Calculated properties

amorphous InGaZnO4, O atom (bonded to 3 In and 1 Zn; 2.67 Å from the defect) at an O vacancy with one H 2.4 Å away (charge -1; as H on metal; the missing O was bonded to 3 In and 1 Ga; the metals nearest to the vacant site are Ga at 1.4 Å, In at 1.9 Å, In at 2.1 Å, In at 2.5 Å and Ga at 3.4 Å) by HSE06 on r2SCAN geometries (remark: such values missed their lab check; a learned potential made the glass; it may ionize in a larger cell; metals trap two of the electrons, and in HSE06 such forms are almost never as stable as charge +1) => nuclear quadrupole coupling constant C_Q of ¹⁷O 1.81 MHz